Computed values

Task: estimate the result of a mean-field microkinetic model on RPBE//rev-vdW-DF2 (worse than guessing on published processes) for a three-step thermal ALD cycle Ni(Me-amd)2 → O$_2$ → H$_2$ depositing Ni on Ni(111) (doses: 10 Pa for 2 s then 100 Pa for 10 s then 100 Pa for 10 s, with 5 s purges, Me-amd: N,N'-dimethylacetamidinate) (remark: this model missed its lab check; the model has no sink for the precursor's carbon, so any that stays limits growth; no growth of Ni; that may be false, as this functional puts deposition too far uphill).
Answer: net Ni atom uptake per ALD cycle at 100 °C 0.00 atoms/nm², net Ni atom uptake per ALD cycle at 200 °C 0.00 atoms/nm², net Ni atom uptake per ALD cycle at 300 °C 0.00 atoms/nm² and net Ni atom uptake per ALD cycle at 400 °C 0.00 atoms/nm²